Calculated properties

With ωB97M-V/C-PCM//B3LYP-D4 with no outer waters and a literature proton hydration energy, we obtain for the aqueous equilibrium C4H5O6⁻ ⇌ C4H4O6²⁻ + H⁺ (ligand, in any protonation state: L-tartrate) (remark: the same calculation in ωB97M-V/SMD missed its lab check) a pK_a at 25 °C of 6.2.